Fe2CoRh in Fm-3m | DFT (PBEsol) | spin polarisation near the Fermi level: -59.93 % | shear modulus (Hill average): 78.61 GPa | Young's modulus (Hill average): 210.8 GPa | highest zone-centre vibration of the computed cell: 221.6 cm⁻¹ | largest spin moment on one atom: 2.911 μB | Drude plasma energy (mean over directions): 5.501 eV
Ge7Si5 in #146 | DFT-LDA (remark: doubtful: it includes the strain energy of another functional's geometry) | formation energy: 0.03 eV per atom
PdP2 in C2/c, Si substituting for P, 12.5% Si | DFT (PBEsol) | lattice constant a: 6.798 Å | lattice constant b: 5.873 Å | lattice constant c: 5.913 Å | mean distance from the doped site to its 4 nearest neighbours: 2.301 Å | change in volume per atom: 0.155 %
SnSiO4 in P321 | HSE06 hybrid DFT | theoretical band gap: 4.17 eV